Simulation summary

formula	space group	method	compression modulus [GPa]
CsRb2Ag3BiSb	R3m	HSE06	16
NiCoZr2	P2_1/m, no. 11	PBEsol	154
Bi2Sr2O2S3	C2/m, no. 12	MACE-MPA-0 (machine-learned potential)	36
RhCoSb4	Pc, no. 7	PET-OMat-S (machine-learned potential)	101
In6As5P	P31m, no. 157	PBEsol	57
Li3AcP2	P-3m1	PBEsol	57
Ni9Si2Sb	P4/mmm, no. 123	PET-OMat-S (machine-learned potential)	196
Pb8S2Te5Se	P2/m, no. 10	PET-OMAD-S (machine-learned potential)	44